[the RPA on the bulk modulus (on r2SCAN's orbitals)] tetragonal ordered ZrIrSb0.5As0.5 (P-4m2): random phase approximation (RPA) bulk modulus B = 182 GPa
[r2SCAN+rVV10] orthorhombic SnLa2O5 (Pna21): formation energy = -3.07 eV atom⁻¹
[DFT-r2SCAN] Zr5Al3C2 (P63/mmc): net magnetization = 0.00 μ_B/atom
[DFT-r2SCAN] tetragonal RuWHf (P4mm): volume per atom = 16.6 Å³ per atom
[DFT-r2SCAN] Nb5B3 (Cmcm): net magnetization = 0.00 μ_B/atom
[DFT-r2SCAN] orthorhombic Ru3TiB2 (Pmmn): net magnetization = 0.00 μ_B/atom
[r2SCAN+U] Al2Ti3O5 (P-1): formation energy = -2.66 eV atom⁻¹
[r2SCAN+U] monoclinic MoTiNiO6 (Cm): computed band gap E_g = 2.17 eV
[r2SCAN+rVV10] monoclinic In4BeZn2Te9 (C2), (20-1)-oriented surface (remark: may be polar): surface energy per unit area = 0.55 J m-2
[DFT-r2SCAN] tetragonal ZnCoMn2 (P42/mnm), (100)-oriented surface: surface energy per unit area = 1.68 J m-2
[DFT-r2SCAN] tetragonal AlNiGe2 (P4/nmm), spin-restricted: volume per atom = 16.0 Å³ per atom
[DFT-r2SCAN] tetragonal ordered TlSn0.5Ge0.5Te2 (I-42m): ρ_calc = 6.83 g/cm^3, energy relative to the most stable decomposition products = 33 meV per atom, cohesion energy = 2.78 eV atom⁻¹, total density of states (TDOS) at E_F = 0.12 per eV per atom
[DFT-r2SCAN] Ca3LaNi2Co2N4 (P-4): net magnetization = 0.24 μ_B/atom
[r2SCAN+rVV10] hexagonal In3CuTe5 (P63/mmc): ρ_calc = 6.46 g/cm^3, energy relative to the most stable decomposition products = 155 meV per atom, cohesion energy = 2.96 eV atom⁻¹, total density of states (TDOS) at E_F = 0.50 per eV per atom; vs experiment: In3CuTe5 (sphalerite, F-43m): density = 5.94 g/cm³ (experimental, not X-ray)
[DFT-PBEsol] SrSn2Sb2As4 (P-3m1): ρ_calc = 6.15 g/cm^3, energy relative to the most stable decomposition products = 7 meV per atom, total density of states (TDOS) at E_F = 0.06 per eV per atom
[r2SCAN+U] monoclinic Mo2Ga2FeLiO8 (Cm): volume per atom = 10.9 Å³ per atom